compound  space group  functional  result
RuGa  C2/m  DFT-r2SCAN  free-carrier plasma energy without interband screening 4.28 eV; minimum principal-axis bare plasma energy ħω_p,min 3.18 eV; position of the lowest plasmon resonance 19.82 eV; localised surface plasmon Q factor (−ε$_1$/ε$_2$) for 633 nm light 0.02; solar absorptance α$_s$ (opaque) 39 %; visible light transmittance of a 10 nm film 17 %
NiSe$_2$Br  C2/m  r2SCAN+rVV10  free-carrier plasma energy without interband screening 2.07 eV; minimum principal-axis bare plasma energy ħω_p,min 0.71 eV; position of the lowest plasmon resonance 20.35 eV; solar absorptance α$_s$ (opaque) 53 %; visible light transmittance of a 10 nm film 37 %; width of the hyperbolic frequency range 0.13 eV
Y$_3$Rh$_4$B$_4$C$_3$  I4/mmm  DFT-r2SCAN  free-carrier plasma energy without interband screening 4.64 eV; minimum principal-axis bare plasma energy ħω_p,min 3.22 eV; position of the lowest plasmon resonance 14.59 eV; solar absorptance α$_s$ (opaque) 44 %; visible light transmittance of a 10 nm film 31 %; width of the hyperbolic frequency range 0.00 eV
MgV$_2$Ni$_9$  P4/mmm  DFT-r2SCAN  free-carrier plasma energy without interband screening 1.98 eV; minimum principal-axis bare plasma energy ħω_p,min 1.70 eV; position of the lowest plasmon resonance 11.31 eV; localised surface plasmon Q factor (−ε$_1$/ε$_2$) for 633 nm light 0.23; solar absorptance α$_s$ (opaque) 32 %; visible light transmittance of a 10 nm film 10 %
Sr$_2$AuSn  P2$_1$/m  DFT-r2SCAN  free-carrier plasma energy without interband screening 2.41 eV; minimum principal-axis bare plasma energy ħω_p,min 1.30 eV; position of the lowest plasmon resonance 10.41 eV; localised surface plasmon Q factor (−ε$_1$/ε$_2$) for 633 nm light 0.24; solar absorptance α$_s$ (opaque) 52 %; visible light transmittance of a 10 nm film 38 %
La$_6$FeIn$_2$  I4/mmm  DFT-r2SCAN  free-carrier plasma energy without interband screening 2.58 eV; minimum principal-axis bare plasma energy ħω_p,min 2.10 eV; position of the lowest plasmon resonance 10.76 eV; solar absorptance α$_s$ (opaque) 42 %; visible light transmittance of a 10 nm film 20 %; width of the hyperbolic frequency range 0.00 eV
YScCu3  Cmcm  DFT-r2SCAN  free-carrier plasma energy without interband screening 4.03 eV; minimum principal-axis bare plasma energy ħω_p,min 3.10 eV; position of the lowest plasmon resonance 12.74 eV; localised surface plasmon Q factor (−ε$_1$/ε$_2$) for 633 nm light 1.3; solar absorptance α$_s$ (opaque) 31 %; visible light transmittance of a 10 nm film 46 %
Ni$_8$RuS$_8$  Fm$\bar{3}$m  DFT-r2SCAN  free-carrier plasma energy without interband screening 2.62 eV; position of the lowest plasmon resonance 4.35 eV; energy width of the transparent range above the plasmon 0.00 eV; solar absorptance α$_s$ (opaque) 46 %; visible light transmittance of a 10 nm film 21 %; interband ε$_2$ averaged over 800–2500 nm 21
Pd$_3$Bi$_2$Se  C2/c  DFT-r2SCAN  free-carrier plasma energy without interband screening 3.53 eV; minimum principal-axis bare plasma energy ħω_p,min 2.64 eV; position of the lowest plasmon resonance 15.72 eV; localised surface plasmon Q factor (−ε$_1$/ε$_2$) for 633 nm light 0.41; solar absorptance α$_s$ (opaque) 33 %; visible light transmittance of a 10 nm film 19 %
SmCuPb  P63mc  DFT-r2SCAN  free-carrier plasma energy without interband screening 1.83 eV; minimum principal-axis bare plasma energy ħω_p,min 1.24 eV; position of the lowest plasmon resonance 13.35 eV; solar absorptance α$_s$ (opaque) 48 %; visible light transmittance of a 10 nm film 20 %; width of the hyperbolic frequency range 0.00 eV
Au$_4$Si  C222$_1$  DFT-r2SCAN  free-carrier plasma energy without interband screening 2.85 eV; minimum principal-axis bare plasma energy ħω_p,min 2.53 eV; localised surface plasmon Q factor (−ε$_1$/ε$_2$) for 633 nm light 0.25; solar absorptance α$_s$ (opaque) 38 %; visible light transmittance of a 10 nm film 18 %; width of the hyperbolic frequency range 0.00 eV
Ba$_2$Ga$_4$Al  P2$_1$/m  DFT-r2SCAN  free-carrier plasma energy without interband screening 2.63 eV; minimum principal-axis bare plasma energy ħω_p,min 1.94 eV; position of the lowest plasmon resonance 11.31 eV; solar absorptance α$_s$ (opaque) 41 %; visible light transmittance of a 10 nm film 16 %; width of the hyperbolic frequency range 0.00 eV
HfTi4Ta3N8  R-3m  DFT-r2SCAN  free-carrier plasma energy without interband screening 7.88 eV; position of the lowest plasmon resonance 15.75 eV; localised surface plasmon Q factor (−ε$_1$/ε$_2$) for 633 nm light 4.5; solar absorptance α$_s$ (opaque) 14 %; visible light transmittance of a 10 nm film 52 %; width of the hyperbolic frequency range 0.00 eV
Cu3MnO6  Cmmm  r2SCAN+U  free-carrier plasma energy without interband screening 1.56 eV; minimum principal-axis bare plasma energy ħω_p,min 0.68 eV; position of the lowest plasmon resonance 6.32 eV; solar absorptance α$_s$ (opaque) 61 %; visible light transmittance of a 10 nm film 36 %; width of the hyperbolic frequency range 0.07 eV
HfZr$_3$C$_2$S$_2$  P3m1  DFT-r2SCAN  free-carrier plasma energy without interband screening 3.26 eV; minimum principal-axis bare plasma energy ħω_p,min 2.37 eV; position of the lowest plasmon resonance 21.00 eV; localised surface plasmon Q factor (−ε$_1$/ε$_2$) for 633 nm light 0.05; solar absorptance α$_s$ (opaque) 46 %; visible light transmittance of a 10 nm film 40 %
Sr$_2$PdGa$_2$  C2/m  DFT-r2SCAN  free-carrier plasma energy without interband screening 3.25 eV; minimum principal-axis bare plasma energy ħω_p,min 1.83 eV; position of the lowest plasmon resonance 11.43 eV; localised surface plasmon Q factor (−ε$_1$/ε$_2$) for 633 nm light 0.58; solar absorptance α$_s$ (opaque) 38 %; visible light transmittance of a 10 nm film 38 %
InGa  Pmmn  DFT-r2SCAN  free-carrier plasma energy without interband screening 10.27 eV; minimum principal-axis bare plasma energy ħω_p,min 9.14 eV; position of the lowest plasmon resonance 12.01 eV; localised surface plasmon Q factor (−ε$_1$/ε$_2$) for 633 nm light 2.8; solar absorptance α$_s$ (opaque) 9 %; visible light transmittance of a 10 nm film 12 %
TaNbRhAu  P4mm  DFT-r2SCAN  free-carrier plasma energy without interband screening 4.14 eV; minimum principal-axis bare plasma energy ħω_p,min 2.88 eV; position of the lowest plasmon resonance 14.42 eV; solar absorptance α$_s$ (opaque) 42 %; visible light transmittance of a 10 nm film 16 %; width of the hyperbolic frequency range 0.00 eV
Zr$_3$Al$_2$  P4/mbm  DFT-r2SCAN  free-carrier plasma energy without interband screening 4.26 eV; minimum principal-axis bare plasma energy ħω_p,min 2.89 eV; position of the lowest plasmon resonance 16.02 eV; solar absorptance α$_s$ (opaque) 47 %; visible light transmittance of a 10 nm film 34 %; width of the hyperbolic frequency range 0.00 eV
Pr$_2$Pd$_3$Ge$_5$  Ibam  DFT-r2SCAN  free-carrier plasma energy without interband screening 3.27 eV; minimum principal-axis bare plasma energy ħω_p,min 2.52 eV; position of the lowest plasmon resonance 14.51 eV; localised surface plasmon Q factor (−ε$_1$/ε$_2$) for 633 nm light 0.07; solar absorptance α$_s$ (opaque) 41 %; visible light transmittance of a 10 nm film 25 %
Zr$_2$Ru$_5$AlB$_2$  P4/mbm  DFT-r2SCAN  free-carrier plasma energy without interband screening 3.54 eV; minimum principal-axis bare plasma energy ħω_p,min 2.62 eV; position of the lowest plasmon resonance 22.19 eV; solar absorptance α$_s$ (opaque) 48 %; visible light transmittance of a 10 nm film 24 %; width of the hyperbolic frequency range 0.00 eV
SrPd4Te2  P42/mnm  DFT-r2SCAN  free-carrier plasma energy without interband screening 3.11 eV; minimum principal-axis bare plasma energy ħω_p,min 1.83 eV; position of the lowest plasmon resonance 12.88 eV; solar absorptance α$_s$ (opaque) 50 %; visible light transmittance of a 10 nm film 31 %; width of the hyperbolic frequency range 0.27 eV
La2PtAu  P21/m  DFT-r2SCAN  free-carrier plasma energy without interband screening 4.53 eV; minimum principal-axis bare plasma energy ħω_p,min 4.19 eV; position of the lowest plasmon resonance 12.12 eV; localised surface plasmon Q factor (−ε$_1$/ε$_2$) for 633 nm light 0.51; solar absorptance α$_s$ (opaque) 43 %; visible light transmittance of a 10 nm film 46 %
Sc$_3$Mg  Immm  DFT-r2SCAN  free-carrier plasma energy without interband screening 2.56 eV; minimum principal-axis bare plasma energy ħω_p,min 2.20 eV; position of the lowest plasmon resonance 5.96 eV; localised surface plasmon Q factor (−ε$_1$/ε$_2$) for 633 nm light 0.40; solar absorptance α$_s$ (opaque) 42 %; visible light transmittance of a 10 nm film 30 %